Computed values

crystal & symmetry & theory & remark & formation energy from the elements [eV per atom] \\
\hline
C3 Sc8 Si3 & C2, no. 5 & SG4 & - & -0.52 \\
As1 Ge1 Ti1 & P4/nmm, no. 129 & DFT-LDA & doubtful: it includes the strain energy of another functional's geometry & -0.63 \\
Ba1 Cu4 La1 & P6/mmm, no. 191 & DFT (PBEsol) & - & -0.07 \\
Hg4Zn2S3Se3 & P3m1 & r2SCAN meta-GGA & - & -0.42 \\
As1 Ca1 Na1 O4 & I4̄, no. 82 & r²SCAN-L & - & -2.09 \\
TiAgCu & I4mm & WC & - & -0.01 \\
Ni4AgAl5 & P4/mmm & r²SCAN+rVV10 & - & -0.54 \\
Ag2 Cu3 Pt1 & P6̄m2, no. 187 & DFT (PBEsol) & - & 0.05 \\
Ba1 S3 Sn1 & R3̄c, no. 167 & MS2 & doubtful: it includes the strain energy of another functional's geometry & -1.19 \\
Ta3NbSb4O4 & P1 & MACE-MPA-0 (machine-learned potential) & - & -1.14 \\
half-Heusler MgCuSn & - & BEEF-vdW & doubtful: it includes the strain energy of another functional's geometry & -0.13 \\
N4 Nb1 Ta1 V2 & P3m1, no. 156 & SevenNet-l3i5 (machine-learned potential) & - & -0.89 \\
Ag1 P1 Si1 & R3m, no. 160 & RPA@r²SCAN & - & -0.04 \\
F6 Pd1 Tl2 & Fm3̄m, no. 225 & SevenNet-l3i5 (machine-learned potential) & - & -1.67 \\
Hf3 N4 Zr1 & Pmm2, no. 25 & rev-vdW-DF2 & doubtful: it includes the strain energy of another functional's geometry & -2.06 \\
Mg2 Ni1 Si1 & P6₃/mmc, no. 194 & MACE-MPA-0 (machine-learned potential) & - & -0.28 \\
Mg1 O8 S2 Sr1 & R3̄, no. 148 & r²SCAN+D3(BJ) & - & -2.32 \\
Ca1 Ir1 Pt1 Si2 & I4̄m2, no. 119 & HSE06 hybrid DFT & - & -1.01 \\
Cu1 Ga1 Zr1 & P6̄m2, no. 187 & SevenNet-0 (machine-learned potential) & doubtful: it relaxed to a cell whose proportions differ from the given one's by over 8% & -0.44 \\
Al1 As2 Ga3 Sb2 & Pmm2, no. 25 & r2SCAN meta-GGA & - & -0.33 \\
As1 Ga2 In3 Sb4 & R3m, no. 160 & r2SCAN meta-GGA & - & -0.25 \\
Mg2BeS3 & Cc & HSE06 hybrid DFT & - & -1.40 \\
Al1 Pd4 Zn3 & I4/mmm, no. 139 & r²SCAN+SOC & - & -0.67 \\
Au2TiAl & P4/mmm & r²SCAN+D3(BJ) & - & -0.45 \\
Ag2 Pb1 S3 Se1 Si1 & P1, no. 1 & DFT (PBEsol) & - & -0.41 \\
Al5 Y4 Zr1 & P4/mmm, no. 123 & PET-OMat-S (machine-learned potential) & - & -0.40 \\
Cs3KH4S4 & R3m & r2SCAN meta-GGA & - & -0.91 \\
Ga1 In1 P6 Y4 & Cm, no. 8 & DFT (PBEsol) & - & -0.86 \\
Fe2 Hf3 Mn1 Sb6 & P3̄1m, no. 162 & SevenNet-0 (machine-learned potential) & doubtful: it relaxed to a cell whose proportions differ from the given one's by over 8% & -0.26 \\
Lu1 Se8 V2 Y1 & I4̄, no. 82 & DFT-LDA & - & -0.89 \\
Au1 Y1 & P6₃/mmc, no. 194 & DFT-LDA & doubtful: it includes the strain energy of another functional's geometry & -0.73 \\
Ta3TiC4 & Pmmm & DFT (PBEsol) & - & -0.79 \\